Calculated properties

K2SnTe5 (I4/mcm) | r²SCAN+rVV10 | magnetization M: 0.00 μB per atom